{"compound": "C6H2Cl4", "space_group": "P21/c", "method": "MS-B86bl", "remark": "doubtful: it includes the strain energy of another functional's geometry", "enthalpy of formation [eV per atom]": 0.0}
{"compound": "YFeGa5", "space_group": "P4/mmm", "method": "hybrid DFT (HSE06)", "remark": "doubtful: it includes the strain energy of another functional's geometry", "enthalpy of formation [eV per atom]": -0.2}
{"compound": "CoGe8IrPd2", "space_group": "#5", "system": "at a pressure of 6 GPa", "method": "LAK", "calculated band gap [eV]": 0.0}
{"compound": "Pt2Ni3Al5", "space_group": "P2/m", "system": "-1.2% uniaxial strain along [001]", "method": "DFT (r2SCAN)", "volume per atom [Å^3/atom]": 13}
{"compound": "γ-CuTi", "system": "shear strain of +0.75% between the [001] and [100] directions", "method": "PBEsol+D3(BJ)-ATM", "near-Fermi-level density of states (DOS, window half-width ≈ 0.2 eV) [states/eV per atom]": 0.580, "mean Fermi speed [10⁵ m/s]": 4.047, "strain energy [meV per atom]": 0.254, "shear stress τ [GPa]": 0.810}
{"compound": "Ga2Ge2O7", "space_group": "#15", "method": "DFT (r2SCAN)", "enthalpy of formation [eV per atom]": -1.9}
{"compound": "AuH6Rb2Tl", "space_group": "#225", "method": "DFT-PBEsol", "remark": "without LO-TO splitting", "highest phonon wavenumber at q = 0 (without LO–TO splitting) [cm-1]": 1283}
{"compound": "CdLi2S2Se2Si", "space_group": "#6", "method": "DFT-PBEsol", "volume per atom [Å^3/atom]": 22}
{"compound": "Al2B2Ru3", "space_group": "#65", "method": "PET-MAD-S 1.6 (machine-learned potential)", "volume per atom [Å^3/atom]": 11}
{"compound": "PtCu6In", "space_group": "P-6m2", "method": "r2SCAN-L", "remark": "doubtful: it includes the strain energy of another functional's geometry", "enthalpy of formation [eV per atom]": -0.1}
{"compound": "I2O3S2Sn", "space_group": "#152", "method": "r2SCAN+D3(BJ)", "mass per unit volume [g/cc]": 3.910, "mean nearest-neighbor separation [Å]": 1.953, "unit-cell parameter a [Å]": 7.084, "c [Å]": 14.21, "mean radius of the first coordination shell around the iodine site [Å]": 2.675}
{"compound": "Ge4Ir5RuTa2", "space_group": "#139", "system": "+2.4% biaxial strain parallel to (001), zero out-of-plane strain", "method": "DFT (r2SCAN)", "mean nearest-neighbor separation [Å]": 2.658, "shortest Ir nearest-neighbour distance [Å]": 2.590, "largest Ir–ligand distance in the first coordination shell [Å]": 3.138}
{"compound": "C34H16", "space_group": "#14", "method": "SCAN+rVV10", "orientationally averaged effective hole mass (harmonic average) [m_e]": 3.018}
{"compound": "ordered Zn0.5Mg0.5Se", "space_group": "#1", "method": "r2SCAN0", "calculated band gap [eV]": 3.9}
{"compound": "BrCl5Cs2Ni", "space_group": "#107", "system": "+2.4% isotropic strain within the (001) plane", "method": "DFT-PBEsol", "strain energy [meV per atom]": 1.637, "avg. in-plane stress (+ = tension) [GPa]": 0.427}
{"compound": "C4H10N4S2", "space_group": "#2", "system": "at a pressure of 4 GPa", "method": "PET-OMat-S+D3(BJ) (machine-learned potential)", "volume per atom [Å^3/atom]": 8}
{"compound": "ordered GaAs0.4Sb0.6", "space_group": "#160", "method": "vdW-DF-cx", "enthalpy of formation [eV per atom]": -0.2}
{"compound": "CO8Si3", "space_group": "#5", "method": "DFT-PBEsol", "calculated band gap [eV]": 6.0}
{"compound": "Ge2Pd5Sr", "space_group": "#71", "method": "DFT (r2SCAN)", "unit-cell parameter a [Å]": 3.981, "unit-cell edge length b [Å]": 7.187, "c [Å]": 10.02, "mass per unit volume [g/cc]": 8.860, "mean nearest-neighbor separation [Å]": 2.545, "shortest Sr nearest-neighbour distance [Å]": 3.259}
{"compound": "KZrS2", "space_group": "R-3m", "method": "DFT-PBEsol", "volume per atom [Å^3/atom]": 22}
{"compound": "Cl", "space_group": "#64", "method": "HSE06+D3", "electron effective mass m* [m_e]": 4.20}
{"compound": "Fe6NO", "space_group": "#148", "method": "SevenNet-l3i5 (machine-learned potential)", "bulk modulus B [GPa]": 382}
{"compound": "ErKO2", "space_group": "#166", "system": "+0.8% uniaxial strain parallel to [0001]", "method": "DFT-PBEsol", "magnetic moment per atom [μ_B/atom]": 0.8}
{"compound": "Lu3Sb2Te", "space_group": "#194", "method": "DFT (r2SCAN)", "near-Fermi-level density of states (DOS, window half-width ≈ 0.4 eV) [states/eV per atom]": 0.306}